{"compound": "a free-standing (010) film of 6 cation layers cut from polar orthorhombic (Pca21) HfO2", "system": "polar axis c, 2×1 cell, bare, doped with 2 La for Hf and 1 O vacancy per 53 Å² cell, dopants in the second cation layer at the face with the higher vacuum level before doping", "method": "PBEsol on r²SCAN+rVV10 geometries", "remark": "the same calculation in r2SCAN+rVV10 missed its lab check; includes the doped film's leaving its phase with the dopants in the middle", "segregation energy relative to the film center (negative if favorable) [eV per La]": -0.084}